* trimethylsiloxy-functionalized α-cristobalite SiO$_{2}$(101) (2.4 OSiMe3 and 2.4 OH per nm²) with adsorbed N$_{2}$O, coverage 0.61 per nm², intact: r²SCAN+rVV10 (remark: one of several forms of this termination; at best metastable, as a reacted form is lower in r2SCAN+rVV10) O-H(surf)···N hydrogen bond length (shortest, H···N) 2.10 angstrom, maximum change in N–O bond length upon adsorption -0.003 angstrom, largest change in nitrogen-nitrogen bond length on adsorption -0.003 angstrom